DFT-r2SCAN predicts that Na2SrSnS4 (I-42m, #121) has a static εr of 14.

DFT-r2SCAN gives Au3N (Pm-3m, #221) a static εr of 13.

DFT-HSE06 gives LaMgO(BO3) (Pnma, #62) a static εr of 14.

DFT-r2SCAN gives Ca2WO5 (P21/c, #14) a static εr of 23.

DFT-r2SCAN predicts that AgZnPO4 (I-4, #82) has a static εr of 7.

DFT-HSE06 predicts that NaAlH4 (I41/a, #88) has a static εr of 9.

r²SCAN+rVV10 gives K2PdS2 (Immm) a static εr of 8.

DFT-r2SCAN predicts that LiSbO2 (C2/c) has a static εr of 25.

DFT-r2SCAN gives PbBi2O3(TeO3) (Cmc21, #36) a static εr of 38.

DFT-r2SCAN gives cerussite (PbCO3) a static εr of 27. Measurements on PbCO3 (Pnma) find a static permittivity of 18.6 (288 K).

r²SCAN+rVV10 predicts that Hf(CN2)2 (Pnnm) has a static εr of 15.

r²SCAN+rVV10 gives Na3YCl6 (R-3, #148) a static εr of 6.

DFT-r2SCAN gives Ge2SiC3 (Cmc21, #36) a static εr of 10.

DFT-r2SCAN predicts that K2SiO3 (Cmcm, #63) has a static εr of 6.

r²SCAN+rVV10 gives TlCuZnS2 (I-4m2, #119) a static εr of 33.

DFT-r2SCAN gives NaInS2 (R-3m) a static εr of 14.

DFT-r2SCAN predicts that c-BP has a static εr of 9. Measurements on it find a static permittivity of 11 (cubic, 298 K).

DFT-r2SCAN predicts that BaSb2O6 (P-31m, #162) has a static εr of 9.

r²SCAN+rVV10 predicts that Na2BeSe2 (Ibam) has a static εr of 9.

DFT-r2SCAN gives YBi2O4Cl (P4/mmm, #123) a static εr of 24.

DFT-r2SCAN gives Cs6W2MoO12 (C2/c, #15) a static εr of 8.

DFT-r2SCAN predicts that Ag5PS4Cl2 (Amm2, #38) has a static εr of 13.

r²SCAN+rVV10 predicts that ordered TlI0.5Cl0.5 (Fm-3m, #225) has a static εr of 55.

DFT-r2SCAN gives monoclinic Cu2GeS3 (Cc) a static εr of 14.